Compound	Space group	Functional	Result
W2ReB2C2	P63mc	r2SCAN	58.4 nm reflectivity calculated with time-dependent DFT 45.6 %; 30.4 nm reflectivity calculated with time-dependent DFT 0.62 %; TDDFT absorption depth at 58.4 nm 4.9 nm; TDDFT absorption depth at 30.4 nm 23.1 nm
MgH3SCl3	Pm	LDA	58.4 nm reflectivity calculated with time-dependent DFT 9.3 %; 30.4 nm reflectivity calculated with time-dependent DFT 0.28 %; TDDFT absorption depth at 58.4 nm 12.9 nm; TDDFT absorption depth at 30.4 nm 302.4 nm; 1/e absorption depth at 30.4 nm normalised to that at 58.4 nm 23.5